Calculated properties

Task: estimate the G0W0@ωB97X-D3(BJ)//ωB97X-D3(BJ) result for gaseous Zn(NMe2) (name: (dimethylamido)zinc) (remark: not checked against measurements).
Answer: binding energy of occupied level 13 (counted from the highest, with levels of like energy grouped) 16.9 eV, binding energy of occupied level 14 (counted from the highest, with levels of like energy grouped) 19.8 eV, binding energy of occupied level 15 (counted from the highest, with levels of like energy grouped) 22.6 eV and binding energy of occupied level 16 (counted from the highest, with levels of like energy grouped) 26.9 eV

Task: estimate the r²SCAN result for an O atom (bonded to 3 In and 1 Ga; 3.82 Å from the defect) at an O vacancy with one H 3.9 Å away (charge -1; as H on metal; the missing O was bonded to 2 Ga and 1 Zn; the metals nearest to the vacant site are Ga at 1.3 Å, Ga at 2.1 Å, In at 2.1 Å, Ga at 3.3 Å and Ga at 3.4 Å) in amorphous In-Ga-Zn oxide (In:Ga:Zn = 1:2:1) (remark: such values missed their lab check; a learned potential made the glass; metals trap two of the electrons, and in HSE06 such forms are almost never as stable as charge +1).
Answer: quadrupole coupling C_Q of ¹⁷O 1.61 MHz and field-gradient asymmetry η 0.64

Task: estimate the PBEsol ΔSCF on r²SCAN+rVV10 geometries result for a Hf atom (in Cl3Hf; bonded to 3 Cl, and to 3 O of the surface) of reacted HfCl4 (split into Cl3Hf (on O and Y) and Cl (on Y)) on adsorbate-free Y2O3(111) in the bixbyite structure (coverage 0.52 per nm²) (remark: its lab check passed, but had no case like this; its calibration, in a metal, may not carry over; other products may be lower; less sure for a transition metal in a compound).
Answer: core-level Hf 4f7/2 binding energy (from the vacuum level of the adsorbate-free surface, calibrated to one measured line) 20.57 eV

Q: What does r²SCAN with semicore states give for a Zn atom (bonded to 4 O at 1.93 to 2.02 Å) in amorphous InGaZnO_x (In/Ga/Zn molar ratio 5/1/6) (defect-free, quenched sample 6) (remark: such values missed their lab check; a learned potential made the glass)?
A: The quadrupole coupling C_Q of ⁶⁷Zn is 19.3 MHz.

Q: What does r²SCAN on HSE06 geometries give for a nearest-neighbor Hf_Al–V_Al pair in θ-alumina in C2/m (charge -1, spin 1/2, on the Al site with 4 O at a mean 1.77 Å and the Al site with 6 O at a mean 1.93 Å, about Cs symmetry, nucleus: Al with 4 O at 1.75 to 1.79 Å, 4.33 Å from the atom with the most spin, mean of 2 alike)?
A: The quadrupole coupling eQVzz/h of ²⁷Al is 5.28 MHz and the net spin on the atom (in its Voronoi cell) is 0.001 electrons.

Q: What does ωB97M-V/SMD//B3LYP-D4 give for the third transition state for cleavage of the Si–O bond in the SiO2 cluster model Si(OSiH3)2(OH)-OH by H2PO4⁻ in aqueous solution (3 further explicit waters, etchant at 1 mol/L, associative path; at this point: Si-O breaks)?
A: The Si-O Wiberg bond order (bond to the leaving group) is 0.25, the intrinsic atomic orbital charge on the central Si is 1.89 e and the intrinsic atomic orbital charge on the leaving O is -0.75 e.

Task: estimate the harmonic transition-state theory on RPBE//rev-vdW-DF2 result for the reaction Mo((CH3)3CNH)((CH3)3CN)N* → Mo((CH3)3CN)N* + (CH3)3CNH* on Mo/N-terminated β-Mo2N(001).
Answer: log10 of the forward rate constant in s⁻¹ (200 °C) 0.6, log10 of the forward rate constant in s⁻¹ (300 °C) 2.7 and log10 of the forward rate constant in s⁻¹ (400 °C) 4.2

Q: What does LAK on r²SCAN geometries give for a Zn atom (bonded to 4 O; to 5 O without the defect; 3.69 Å from the defect) at interstitial H (charge -1; as H on metal; nearest metals Zn at 1.6 Å, Zn at 1.7 Å, In at 3.0 Å, Zn at 3.0 Å and In at 3.1 Å) in In-Zn-O in the amorphous phase (In:Zn at. ratio 1:3) (remark: such values missed their lab check; a learned potential made the glass; the structure isn't a minimum in HSE06; usually not the lowest form at this charge)?
A: The quadrupole coupling C_Q of ⁶⁷Zn is 32.4 MHz.

Task: estimate the HSE06 ΔSCF on r²SCAN+rVV10 geometries result for a surface O atom (bonded to O and 3 La; 2.7 Å below the adsorbate-free surface's top heavy atom) beside reacted ClF3 (split into ClF2 (on La) and F (on La)) on hydroxylated hexagonal La2O3(0001) (10.0 OH/nm²) (coverage 0.83 per nm²) (remark: its lab check passed, but had no case like this; one of several forms of this termination; the surface is metastable, as it has a lower form; other products may be lower; a little less sure, as it converged slowly).
Answer: core-level O 1s binding energy (from the vacuum level of the adsorbate-free surface, calibrated to one measured line) 535.06 eV

Q: What does r²SCAN on r²SCAN+rVV10 geometries give for a C atom (bonded to 3 H and N; one of 3 alike) of intact adsorbed NMe3 on bare Co(0001) (coverage 1.19 per nm²)?
A: The Bader charge of C (ground state) is 0.28 e, the Bader charge of C (with the core hole, counting its charge) is -0.81 e and the adsorbate's gain of Bader electrons with the core hole (which overstates the charge transfer) is 0.36.

Task: estimate the r²SCAN+rVV10 result for NO on the Ge(100)-(2×1):H surface, one H on every dimer atom (coverage 0.78 per nm², intact) (remark: not checked against measurements; at best metastable, as a reacted form is lower in r2SCAN+rVV10).
Answer: adsorption energy (negative if bound) -0.23 eV

Q: What does HSE06 give for a nearest-neighbor Ga_Zn–V_Zn pair in ZnO (zinc oxide) (net spin 1 μB at charge 0 and 0 μB at charge -1) (remark: such values missed their lab check)?
A: The emission width at 0 K (electron capture at charge 0) is 0.45 eV.

Task: estimate the RPBE//rev-vdW-DF2 result for the loss of one H atom from adsorbed CHCOH to the Ir(100) surface, leaving CCOH* and H*.
Answer: activation barrier from the adsorbed reactant 1.13 eV and energy of the transition state relative to the gas-phase reactant -2.37 eV

Task: estimate the HSE06 on r²SCAN geometries result for interstitial Mo in amorphous Hf2Si2O5N2 (charge +2, mean over cells) (remark: not checked against measurements; a learned potential made the glass).
Answer: barrier to migrate 10 Å from its lowest site 3.54 eV

Q: What does transition-state theory with Eckart tunneling on r²SCAN-D4//ωB97X-D3(BJ) give for the gas-phase protolysis Pt(MeCp)(CH3)2Cl + HCl → Pt(MeCp)(CH3)Cl2 + CH4 (remark: the same calculation in ωB97M-V missed its lab check on rates)?
A: The log10 of the rate constant in cm³ molecule⁻¹ s⁻¹ (100 °C, high-pressure limit) is -29.8, the log10 of the rate constant in cm³ molecule⁻¹ s⁻¹ (200 °C, high-pressure limit) is -26.4, the log10 of the rate constant in cm³ molecule⁻¹ s⁻¹ (300 °C, high-pressure limit) is -24.1 and the log10 of the rate constant in cm³ molecule⁻¹ s⁻¹ (400 °C, high-pressure limit) is -22.5.

Q: What does HSE06 on r²SCAN geometries give for an In atom (with a share of the trapped electrons; neighbours O at 2.23, 2.24, 2.25, 2.25 and 2.46 Å; nearest metal Ga at 2.57 Å; 3.62 Å from the defect) at interstitial H (charge -1; as a hydroxyl; nearest metals Ga at 2.3 Å, Zn at 2.4 Å, Zn at 2.7 Å, In at 2.8 Å and Ga at 2.8 Å) in amorphous InGaZnO_x (In/Ga/Zn molar ratio 1/3/2) (remark: such values missed their lab check, which had only other elements; a learned potential made the glass; metals trap two of the electrons, and in HSE06 such forms are almost never as stable as charge +1; includes a lasting rearrangement of the glass)?
A: The quadrupole coupling C_Q of ¹¹⁵In is -357 MHz and the field-gradient asymmetry η is 0.79.

Q: What does r²SCAN give for Cd_C in cubic diamond (carbon) (net spin 3 μB at charge +1 and 2 μB at charge 0) (remark: such values missed their lab check)?
A: The relaxation energy (charge +1, from the geometry of charge 0) is 0.13 eV, the Huang Rhys factor (charge +1, from the geometry of charge 0) is 2.4, the effective phonon energy (charge +1, along the +1/0 configuration coordinate) is 55 meV, the relaxation energy (charge 0, from the geometry of charge +1) is 0.08 eV, the Huang Rhys factor (charge 0, from the geometry of charge +1) is 1.5 and the effective phonon energy (charge 0, along the +1/0 configuration coordinate) is 52 meV.

Q: What does rev-vdW-DF2 give for an adatom of As on free-standing monolayer 2H-WSe2 (remark: the same atoms are lower as another defect; such values missed their lab check)?
A: The transition level above valence band (+1/0) is 0.12 eV, the transition level below conduction band (+1/0) is 1.47 eV, the transition level relative to the vacuum level (+1/0) is -5.19 eV, the transition level above valence band (0/-1) is 1.23 eV, the transition level below conduction band (0/-1) is 0.37 eV and the transition level relative to the vacuum level (0/-1) is -4.08 eV.

Q: What does r²SCAN+rVV10//rev-vdW-DF2 give for the transfer of one hydrogen atom from CH3OH* to the surface, leaving CH2OH*, on Rh(111) initially covered with 1.9 Cp rings/nm² (1.57 nm² cell) (remark: not checked against measurements; the slab's lower magnetic state isn't used)?
A: The reaction energy (each species adsorbed separately) is -0.25 eV.

Q: What does r²SCAN give for W migration by the interstitial mechanism in rutile GeO2 in P42/mnm (path: the lowest for long-range travel along one line, charge +3) (remark: not checked against measurements)?
A: The migration barrier is 2.46 eV.

Task: estimate the HSE06 on r²SCAN geometries result for an H atom (of a hydroxyl; nearest O at 0.991 and 1.71 Å; its O has In at 2.18 Å (which has 5 O), In at 2.22 Å (4 O), In at 2.59 Å (6 O)) at an O vacancy holding two H (charge +2; as one H on metal and a hydroxyl; the missing O was bonded to 4 In; nearest metals In at 1.9 Å, In at 2.4 Å, In at 2.5 Å, In at 2.9 Å and Zn at 3.5 Å) in In-Zn-O in the amorphous phase (In:Zn at. ratio 2:1) (remark: such values missed their lab check, which had only other elements; a learned potential made the glass).
Answer: quadrupole coupling C_Q of ²H 0.216 MHz and field-gradient asymmetry η 0.09

Task: estimate the r²SCAN molecular dynamics result for the O primary knock-on atom (PKA) in InGaZnO4 (IGZO) (layered, Ga/Zn-ordered structure, axes b < a < c, bonded to 2 Ga and 2 Zn, 182-atom cell at 0 K, kicked about 3° off the line of one of its bonds, away from that neighbour, 62° from pointing at a bonded neighbour, 102° from the c axis, on a line that passes 1.0 Å from the O atom 4.2 Å ahead, one trajectory after a recoil of 15.7 eV) (remark: may be off, as a trajectory didn't conserve energy well).
Answer: closest In-In approach in the cell 3.15 Å, closest In-O approach in the cell 1.92 Å, closest In-Zn approach in the cell 3.26 Å, closest O-O approach in the cell 1.37 Å, closest O-Zn approach in the cell 1.75 Å and closest Zn-Zn approach in the cell 2.77 Å

Task: estimate the harmonic transition-state theory on RPBE//rev-vdW-DF2 result for the reaction Ru(PhEt)(chd)* → Ru(PhEt)* + chd* on Ru(10-11) (PhEt: ethylbenzene, chd: 1,3-cyclohexadiene) (remark: only an estimate, as no saddle converged).
Answer: log10 of the backward rate constant in s⁻¹ (300 °C, per site at unit coverages) -32.3 and log10 of the reaction probability per collision from the gas (300 °C) -31.0

Task: estimate the rev-vdW-DF2 result for the reaction H2* → 2 H* on Al-terminated RuAl(100) precovered with 3.7 N(CH3)2 per nm² (1.07 nm² cell) (remark: not checked against measurements; the layer rearranges into a lower form than its reference; the layer has a lower arrangement that the search missed).
Answer: reaction energy (each species adsorbed separately) -0.39 eV

Q: What does r²SCAN give for B at the Cu(111)/Ta-terminated rock-salt TaN(111) coincidence interface (substituting on the most open Cu site, one solute atom per 0.72 nm², matched at 13:9 surface cells, rotated by 13.9°, TaN strained by -2.3% and -2.3%) (remark: not checked against measurements; an idealized interface, with no sites tried inside the TaN; the partner has distorted)?
A: The segregation energy from an interstitial site in bulk Cu (negative if bound) is -0.83 eV.

Q: What does TASK give for an O vacancy with added 2 H near the interface of amorphous Al2O3 on monolayer WSe2 (1.7 Å into the amorphous Al2O3 from interface 1) (remark: one site in one model; includes a wider rearrangement of the stack; the same calculation in HSE06 missed its lab check)?
A: The transition level above valence band of monolayer WSe2 (+2/0) is 0.47 eV.

Q: What does HSE06 give for a nearest-neighbor F_O–Mg_Hf pair in o-hafnium oxide in Pca2_1 (in its lowest form at each charge) (remark: not checked against measurements)?
A: The change in formation energy at a hydrostatic volume change of -1.5% (charge -3, Fermi level at the valence band top) is 134 meV, the change in formation energy at a hydrostatic volume change of +1.5% (charge -3, Fermi level at the valence band top) is -140 meV, the change in formation energy at -2% biaxial strain in the (001) plane (charge -3, Fermi level at the valence band top) is -157 meV, the change in formation energy at +2% biaxial strain in the (001) plane (charge -3, Fermi level at the valence band top) is -95 meV, the change in formation energy at -1% strain under uniaxial stress along [100] (charge -3, Fermi level at the valence band top) is -49 meV and the change in formation energy at +1% strain under uniaxial stress along [100] (charge -3, Fermi level at the valence band top) is 28 meV.

Q: What does r²SCAN+rVV10 give for the (010) surface of α-MoO3 with 7.0 HBr per nm² adsorbed on the clean surface (1.29 nm² cell) (remark: a rebuilt layer, which a real surface needn't reach; the slab may be too thin)?
A: The mean Bader charge (added Br bonded to 1 Mo) is -0.32 e and the mean Br-Mo bond length (added Br bonded to 1 Mo) is 2.444 Å.

Task: estimate the r²SCAN+rVV10 result for the removal of one surface atom as InI(g) on InP(110) surface carrying 12.2 adsorbed iodine atoms per nm², with no adsorbates beforehand (1.47 nm² cell) (remark: not checked against measurements; a lower structure may exist; a rebuilt layer, which a real surface needn't reach; an upper bound).
Answer: removal energy (at the easiest site found, with any ligands taken from the surface) 1.11 eV

Task: estimate the HSE06 result for near-interface Ga_Si in an a-SiO2/a-InGaZnO4 stack (5.7 Å into the amorphous SiO2 from interface 1, at a site bonded to 4 O) (remark: one site in one model; involves a charge at which the stack's own anions bond to each other; this method missed its lab check; includes rebonding).
Answer: mass-weighted displacement ΔQ between the charge states (+1/0) 7.0 amu^½ Å

Q: What does r²SCAN+rVV10 give for F/H-terminated GaN(10-10) (F on every top Ga, H on every top N) with 4.1 HF nm⁻² adsorbed (0.99 nm² cell) (remark: a rebuilt layer, which a real surface needn't reach)?
A: The mean Bader charge (added F bonded to 2 Ga) is -0.76 e and the mean F-Ga bond length (added F bonded to 2 Ga) is 1.960 Å.

Task: estimate the r²SCAN with semicore states result for an In atom (bonded to 5 O at 2.03 to 2.53 Å) in amorphous In-Ga-Zn oxide (In:Ga:Zn = 2:1:2) (defect-free, quenched sample 7) (remark: such values missed their lab check, which had only other elements; a learned potential made the glass).
Answer: quadrupole coupling C_Q of ¹¹⁵In -209 MHz